Compound  System  Method  Remark  Frozen-atom removal energy (to take neutral SiF far away with every atom frozen) [eV]
dimerized Si(100) (2×1) with a single F chemisorbed on every dimer atom  recoil ejection of SiF from the surface, surface-normal impulse toward the vacuum on all of SiF, linked to the slab by 3 Si–Si bonds, its Si located 1.51 Å below the uppermost atom, 1.18 nm² cell at 0 K  HSE06 on r2SCAN geometries  the same calculation in r2SCAN missed its lab check on differences between elements' cohesive energies  6.29